Q: What does HSE06 hybrid DFT give for Ca2PtZn3Ga4 in P-4m2, no. 115?
A: The density of states within about 0.4 eV of the Fermi level is 0.374 states/eV per atom.

Task: estimate the r2SCAN+rVV10+SOC result for Vac_Zr^0 (site 3 of 3) in Zr3Ta2AlC2 in P3m1, no. 156 (32-atom supercell).
Answer: density of states within about 0.4 eV of the Fermi level 0.564 states/eV per atom

Q: What does r2SCAN meta-GGA give for S_O (site 1 of 4) in pseudolyonsite (copper(II) orthovanadate) (1-in-16 replacement) (remark: not the ground state)?
A: The net spin moment of the cell is 6 μB and the largest spin moment on one atom is 0.677 μB.

Q: What does HSE06 hybrid DFT give for the (100) surface of Fe5Rh in C2/m (12.9 Å film)?
A: The work function is 3.7 eV.

Q: What does HSE06 hybrid DFT give for CoPt3Cu8Al2 in Pm, no. 6?
A: The net moment is 0.2 μB/atom.

Task: estimate the DFT (PBEsol) result for Hf_Sc in ScCuIn in P63/mmc, no. 194 (1-in-12 replacement).
Answer: density of states within about 0.4 eV of the Fermi level 0.676 states/eV per atom

Q: What does N12 give for the (111) surface of Ni6In2N in Fm-3m (4.3 Å film) (remark: doubtful: it includes the strain energy of another functional's geometry)?
A: The surface energy is 1.5 J/m2.

Task: estimate the r2SCAN meta-GGA result for the MnFe7 (100) surface in Cmmm, no. 65 (d_slab = 5.6 Å).
Answer: density of states within about 0.2 eV of the Fermi level 0.726 states/eV per atom, spin polarisation near the Fermi level -63.06 % and largest spin moment on one atom 4.210 μB